Sc₈NSe₄S₃ (space group R3̄m) / r2SCAN / unscreened free-carrier plasma energy ħω_p 2.74 eV / lowest principal unscreened plasma frequency 1.97 eV / lowest plasmon energy 18.77 eV / −ε′/ε″ (633 nm) 0.33 / solar absorptance αs (opaque) 51 % / luminous transmittance T_lum for a 10 nm thin film 57 %
Hf2TiAl3 (space group P63/mmc) / r2SCAN / unscreened free-carrier plasma energy ħω_p 2.32 eV / lowest principal unscreened plasma frequency 1.94 eV / lowest plasmon energy 16.62 eV / −ε′/ε″ (633 nm) 0.00 / solar absorptance αs (opaque) 43 % / luminous transmittance T_lum for a 10 nm thin film 24 %